Calculated properties

## clean Ir(111) surface, C atom (bonded to H and 2 C, and to Ir of the surface) of intact adsorbed (1,5-cyclooctadiene)(ethylcyclopentadienyl)iridium, surface concentration Γ = 0.63 nm⁻²
RPBE ΔSCF on r2SCAN+rVV10 geometries results
remark: its lab check passed, but had no case like this; partly dissociated, with a bond stretched by over 18%
C 1s binding energy (referenced to the Fermi level, calibrated to one measured line): 283.70 eV

## clean ($\bar{1}$11) face of ZrO$_{2}$ in the monoclinic phase, C atom (bonded to H, O and 2 C) of intact adsorbed AlMe2(OiPr), surface concentration Γ = 0.75 nm⁻²
PBEsol ΔSCF on r2SCAN+rVV10 geometries results
remark: its lab check passed, but had no case like this
E$_{B}$(C 1s) (adsorbate-free surface E$_{vac}$ = 0, calibrated to one experimental line): 291.56 eV

## clean Cu(111) surface, C atom (bonded to 2 H and 2 C; one of 2 alike) of intact adsorbed BuPO3H2, surface concentration Γ = 0.67 nm⁻²
r2SCAN ΔSCF on r2SCAN+rVV10 geometries results
remark: its lab check passed, but had no case like this
C 1s binding energy (referenced to the Fermi level, calibrated to one measured line): 284.69 eV

## (2×2)-O/Ru(0001) (0.25 ML, hcp hollow), C atom (bonded to H and 2 C; one of 5 alike) of intact adsorbed (benzene)(1,3-cyclohexadiene)ruthenium, surface concentration Γ = 0.99 nm⁻²
RPBE ΔSCF on r2SCAN+rVV10 geometries results
remark: its lab check passed, but had no case like this; partly dissociated, with a bond stretched by over 18%; at best metastable, as a reacted form is lower
C 1s binding energy (referenced to the Fermi level, calibrated to one measured line): 283.99 eV

## clean (100) surface of TiN, C atom (in C2H5; bonded to 2 H and C, and to Ti of the surface; one of 2 alike) of the adsorbed product of the step ZnEt* → Zn* + Et* (earlier: ZnEt2 dissociates at its bond to Et), surface concentration Γ = 0.86 nm⁻²
r2SCAN ΔSCF on r2SCAN+rVV10 geometries results
remark: its lab check passed, but had no case like this; the product may have lower forms
C 1s binding energy (referenced to the Fermi level, calibrated to one measured line): 283.32 eV

## α-cristobalite SiO$_{2}$(101) slab with single (Q3) silanols at a coverage of 4.9 nm⁻², C atom (bonded to 3 C and Y; one of 3 alike) of intact adsorbed Y(EtCp)3, surface concentration Γ = 0.61 nm⁻²
r2SCAN ΔSCF on r2SCAN+rVV10 geometries results
remark: its lab check passed, but had no case like this
E$_{B}$(C 1s) (adsorbate-free surface E$_{vac}$ = 0, calibrated to one experimental line): 289.03 eV

## clean W(110) surface, C atom (in C12H30MoN4; bonded to 3 H and C; one of 6 alike) of reacted Mo(NtBu)2(NMe2)2 (split into C10H24MoN3 (on W) and C2H6N (on W)), surface concentration Γ = 0.67 nm⁻²
PBEsol ΔSCF on r2SCAN+rVV10 geometries results
remark: its lab check passed, but had no case like this; other products may be lower
C 1s binding energy (referenced to the Fermi level, calibrated to one measured line): 284.34 eV

## clean (110) surface of GaAs, C atom (in C2H5; bonded to 3 H and C) of reacted GaEt3 (split into C4H10Ga (on As) and C2H5 (on Ga)), surface concentration Γ = 0.74 nm⁻²
HSE06 ΔSCF on r2SCAN+rVV10 geometries results
remark: its lab check passed, but had no case like this; other products may be lower
E$_{B}$(C 1s) (adsorbate-free surface E$_{vac}$ = 0, calibrated to one experimental line): 289.25 eV